Calculated properties

Si(110) covered with hydrogen except at the reacting site, band of the bend of SiH bonded to three Si (2 modes per cell) at the reacting site after the step Si2H6(g) → Si2H5* + H* (at two bonded surface atoms (bare Si and bare Si)), 1.3 nm² cell
functional: rev-vdW-DF2
remark: not checked against measurements; the product may have lower forms
I$_{IR}$ per cell (E ⊥ surface): 1.6 km/mol

(101) surface of α-cristobalite SiO$_2$ with 4.9 Q³ silanols/nm², band of the antisymmetric Si-O stretch of O bonded to two Si (one mode per cell) at the reacting site after the step O-H* + SiPh(OMe)3 → O-SiPh(OMe)2* + MeOH, 1.6 nm² cell
functional: rev-vdW-DF2
remark: not checked against measurements; the product may have lower forms
I$_{IR}$ per cell (E ⊥ surface): 160 km/mol